With HSE06+D3(BJ), we obtain for C10H20MgO12 (P-1, #2) a calculated smallest direct gap of 4.259 eV.
With r2SCAN+rVV10, we obtain for BInN2 (C2/m, #12) a calculated smallest direct gap of 0.444 eV.
Calculations on CdHgZn3Se5 (Imm2) (+3% biaxial strain in the (001) plane, other dimensions held) with DFT (r2SCAN) yield a calculated smallest direct gap of 0.786 eV.
With hybrid DFT (HSE06), we obtain for Al3Ga3Sb7Sc (R3m, #160) a calculated smallest direct gap of 1.046 eV.
With B3LYP, we obtain for InSbF6 (C2/m) (+3% uniaxial strain along [100], other dimensions held) a calculated smallest direct gap of 5.240 eV.
With r2SCANh, we obtain for AgCl5Na4 (Immm, #71) a calculated smallest direct gap of 4.490 eV.
With hybrid DFT (HSE06), we obtain for CuO8S2Sc (C2/m, #12) a calculated smallest direct gap of 4.240 eV and a median energy of the optical transitions of 13.07 eV.
Calculations on MoS4Sr (I41/amd, #141) (+4.5% biaxial strain in the (001) plane, other dimensions held) with hybrid DFT (HSE06) yield a calculated smallest direct gap of 2.103 eV, a hole mass (harmonic mean over directions) of 2.049 m_e, an energy relative to the unstrained cell of 12.65 meV/atom and a mean in-plane stress, positive in tension of 1.390 GPa.
With RS-DDH, we obtain for BaFLiTe (P4/nmm, #129) a calculated smallest direct gap of 3.880 eV.
With rev-vdW-DF2, we obtain for Zn3SiS2F6 (P-3m1) a calculated smallest direct gap of 3.409 eV.
Calculations on Al3N4Sb (Cm, #8) with r2SCAN-L yield a calculated smallest direct gap of 1.742 eV.
Calculations on Al3Sc2In2N7 (I4/mmm) (-1.5% biaxial strain in the (001) plane) with hybrid DFT (HSE06) yield a calculated smallest direct gap of 1.877 eV.
With PBE0, we obtain for CsSe3 (P-1) (+2.4% uniaxial strain along [001]) a calculated smallest direct gap of 2.527 eV.
With DFT (r2SCAN), we obtain for Ga2N5Sc3 (I4/mmm, #139) a calculated smallest direct gap of 0.861 eV.
Calculations on Li2AlBSe4 (I-4) with hybrid DFT (HSE06) yield a calculated smallest direct gap of 3.499 eV and a hole mass (harmonic mean over directions) of 0.454 m_e.
With hybrid DFT (HSE06), we obtain for Cs2F4O2Te (I4/mmm, #139) (at 2 GPa) a calculated smallest direct gap of 5.342 eV.
Calculations on Sb6MoO12 (R-3) with hybrid DFT (HSE06) yield a calculated smallest direct gap of 3.136 eV, a shear modulus (Hill average) of 9.74 GPa, a Young's modulus (Hill average) of 23.30 GPa, an elastic constant C11 of 18.02 GPa, an elastic constant C12 of 5.19 GPa and an elastic constant C13 of 3.83 GPa.
With vdW-DF2, we obtain for Cu2Rb2STe (Amm2, #38) (+3% uniaxial strain along [010], other dimensions held) a calculated smallest direct gap of 1.546 eV.
With hybrid DFT (HSE06), we obtain for BrCl4InK4 (Cm, #8) (+2.4% biaxial strain in the (001) plane, other dimensions held) a calculated smallest direct gap of 4.140 eV.
With hybrid DFT (HSE06), we obtain for AgAlCuInTe4 (I-4, #82) a calculated smallest direct gap of 1.015 eV.
Calculations on C4Cl3CoO4Pb (R3, #146) (on the lattice of C4Cl3CoO4Ge) with DFT (LDA) yield a calculated smallest direct gap of 1.995 eV.
With evGW0@r2SCAN, we obtain for Sb2SnTe4 (R-3m, #166) (-0.75% uniaxial strain along [1-100]) a calculated smallest direct gap of 0.414 eV.
Calculations on AgF4Li3Sr4Te4 (I-42m, #121) (-3% uniaxial strain along [110], other dimensions held) with DFT-PBEsol yield a calculated smallest direct gap of 2.290 eV.
With r2SCANh, we obtain for BiHInRb (P3m1, #156) (remark: doubtful) a calculated smallest direct gap of 0.681 eV.